DFT results

We ran r2SCAN on bcc W Σ5 (210)[001] symmetrical tilt grain boundary with Ti impurity (most stable site, one solute atom per 0.90 nm²) and found that its d_min(Ti-W) at the Ti solute is 2.76 Å, its Bader charge of the Ti solute is 1.31 e and its V_Voronoi of the Ti solute is 18.4 Å3.